low-density non-crystalline InGaZnO₄ (mass density 5.53 g/cm³), O atom (bonded to 1 In, 1 Ga and 2 Zn at 1.87 to 2.14 Å), sample 8, generated by quenching, no defect introduced by LAK on r2SCAN geometries (remark: such values missed their lab check; a learned potential made the glass) -> C_Q(¹⁷O) 2.92 MHz